{"compound": "PbUV2O9", "space_group": "P21/c", "method": "r²SCAN", "calculated band gap [eV]": 2.5}
{"compound": "GdCCl", "space_group": "C2/m", "method": "HSE", "calculated band gap [eV]": 0.0}
{"compound": "PbU2Se5", "space_group": "P21/c", "method": "HSE", "calculated band gap [eV]": 1.6}
{"compound": "RbAgSeO4", "space_group": "P63", "method": "HSE", "calculated band gap [eV]": 3.8}